compound; case; functional; remark; quadrupole coupling C_Q of ²H [MHz]; field-gradient asymmetry η
InGaZnO4 in the amorphous phase; "H atom (neighbours Zn at 1.66 Å (which has 3 O), Zn at 1.69 Å (3 O); nearest O at 2.62 and 2.89 Å) at interstitial H (charge -1; as H on metal; nearest metals Zn at 1.7 Å, Zn at 1.7 Å, Ga at 2.8 Å, Zn at 3.4 Å and Ga at 3.5 Å)"; r2SCAN meta-GGA; "such values missed their lab check, which had only other elements; a learned potential made the glass; usually not the lowest form at this charge; includes a lasting rearrangement of the glass"; 0.062; 0.45